First-principles data

Ca2Cu2HfS5 (C2/m)
functional: DFT-r2SCAN
r2SCAN gap without the coupling: 0.38 eV

SnRu3Nb2 (Cmmm)
functional: DFT-r2SCAN
colour CIELAB (L*): 81
colour CIELAB (a*): -1
colour CIELAB (b*): 1
colour CIELAB (C*): 1